DFT results

| formula | symmetry | system | functional | remark | result |
|---|---|---|---|---|---|
| AlZr4C2Sb | P-6m2 | (11-20) face, slab thickness = 6.7 Å | DFT (PBEsol) | - | DOS near EF (about ±0.2 eV) 0.651 states/eV per atom |
| titanium(IV) sulfide (TiS2) | R3m | nanosheet, 5-layer-thick film | rev-vdW-DF2 | - | DOS near EF (about ±0.2 eV) 0.543 states/eV per atom |
| 1T-vanadium disulfide | P-3m1 | Sc_V, sublattice concentration 1/9 | r2SCAN+D3(BJ) | - | substitutional energy -1.4 eV |
| Mo3Ta5 | I4mm | W_Ta (site 1 of 4), sublattice concentration 1/20 | TM | doubtful: it includes the strain energy of another functional's geometry | substitutional energy 0.0 eV |
| yttrium monosilicide (YSi) | P2_1/m | - | DFT (PBEsol) | - | average volume per atom 21 Å³ per atom |
| Pd6YCa | P4/mmm | - | r2SCAN+SOC | - | DOS near EF (about ±0.4 eV) 0.662 states/eV per atom |
| ScZr2Co | Pnma | - | r2SCAN meta-GGA | - | DOS near EF (about ±0.4 eV) 1.030 states/eV per atom |
| Ba3ZnN2O | P4/mmm | (110) surface, 14.4 Å film | DFT (PBEsol) | - | calculated direct band gap 0.284 eV |
| ordered In0.5Ga0.5P0.75As0.25 | R3m | H_i⁰, 48 atoms per supercell | r2SCAN meta-GGA | - | max. displacement of host atoms 0.487 Å |
| ordered SrCuInSe1.5S1.5 | Cm | - | DFT (PBEsol) | - | electron band mass 0.14 m_e |
| Mo4W2Ta | Cm | (010) face, slab thickness = 6.3 Å | HSE12s | - | DOS near EF (about ±0.2 eV) 0.702 states/eV per atom |
| sulphur trioxide (SO3) | P2_1/c | Sn_S, sublattice concentration 1/8 | PBEsol+SOC | - | net μ_spin per cell 2 μB; maximum site-projected spin moment 0.727 μB; max. abs. orbital moment on a single atom 0.015 μB |
| ReNb8N9 | R3m | two widely spaced dopants | r2SCAN meta-GGA | - | lattice parameter a 8.867 Å; unit-cell parameter c 16.77 Å; d_min(Re–Re) 5.120 Å |
| Mg3Y3Au2Ga | P-62m | (10-10) surface, 6.6 Å film | HSE06 hybrid DFT | - | calculated energy band gap 0.0 eV |
| BiPdBaSb | P2_1/m | V_Ba⁰, 32 atoms per supercell | DFT (PBEsol) | - | average outward breathing displacement of the defect's nearest neighbours -0.018 Å; max. displacement of host atoms 0.107 Å |
| CsCaSbBr6 | P312 | (11-20) surface, 11.0 Å film | optB88-vdW | - | ionization energy 6.6 eV |
| Pb3La5S | P6_3/mcm | V_Pb⁰, 36 atoms per supercell | r2SCAN meta-GGA | - | average outward breathing displacement of the defect's nearest neighbours 0.011 Å; max. displacement of host atoms 0.123 Å |
| Sb6Te3Se | Pm | - | SG4 | - | heat of formation -0.1 eV atom⁻¹ |
| HfIn2 | I41/amd | (001) surface, 6.7 Å film | SevenNet-l3i5 (machine-learned potential) | - | surface energy σ 1.1 J/m2 |
| KCrTe2 | R-3m | - | B3LYP | - | magnetic moment per atom 0.8 μ_B/atom |
| NbFeF6 | Fm-3m | V_Nb⁰, 32 atoms per supercell | r2SCAN meta-GGA | doubtful: the result may have an error that comes from the set-up or the analysis | maximum site-projected spin moment 3.784 μB |
| Sc5As4Se | Immm | (010) face, slab thickness = 8.1 Å | BEEF-vdW | - | work function φ 3.9 eV |
| In7GaTe3Se5 | P3m1 | - | CAM-B3LYP | - | calculated widest gap in the density of states around EF 2.833 eV; calculated energy gap between occupied and unoccupied states 2.833 eV |
| RuInI6 | C2 | - | BEEF-vdW | - | maximum site-projected spin moment 0.657 μB |
| epsilon-iron | - | Ir_Fe, sublattice concentration 1/36 | r2SCAN meta-GGA | - | DOS near EF (about ±0.4 eV) 1.047 states/eV per atom; electron spin polarization in an energy window around EF -62.09 %; maximum site-projected spin moment 2.658 μB |
| rubidium indium molybdate (RbInMo2O8) | P-3m1 | S_O (1-fold site), sublattice concentration 1/24 | DFT-LDA | doubtful: it includes the strain energy of another functional's geometry | substitutional energy 2.2 eV |
| PtMg2SrGe | I4mm | - | LAK | - | DOS near EF (about ±0.4 eV) 0.399 states/eV per atom |
| GaPt3La2Si4 | P-4m2 | V_Si⁰ (site 1 of 3), 30-atom cell, chemical potentials of the pure elements | BEEF-vdW | doubtful: it includes the strain energy of another functional's geometry | formation energy 1.5 eV |
| 211 MAX phase AlTa2C | - | B_i⁰, 32 atoms per supercell | revTPSS | - | DOS near EF (about ±0.4 eV) 0.355 states/eV per atom |
| MgY2ZrO6 | P21/c | neutral Mg vacancy, 40-atom cell, from the pure elements | r2SCAN meta-GGA | - | formation energy 10.0 eV |
| Sn3Ga3Au4 | P3m1 | - | vdW-DF2 | doubtful | DOS near EF (about ±0.4 eV) 0.366 states/eV per atom |
| Pt2SnO6 | - | nanosheet | GAM | - | ionization energy 7.0 eV |